We ran SG4 on a neutral Hf vacancy (VHf) in HfIrRh2 [P4/mmm] (32-atom cell) and found that its density of states N(E) averaged over approximately EF ± 0.4 eV is 0.966 states/eV per atom.
When HfSe2SnTe2 [C2/m] is calculated with DFT-PBEsol, the minimum distance between any two atoms is 2.654 Å.
When the (100) face of IrPd2Zn5 [I4/mmm] (9.7 Å film) is calculated with DFT-HSE06, the work function is 4.56 eV.
We ran DFT-HSE06 on a neutral Pt vacancy (VPt) in AlMo5PtTi [Pmm2] (32-atom cell, from the pure elements) (remark: doubtful: it includes the strain energy of another functional's geometry) and found that its formation energy is 4.60 eV.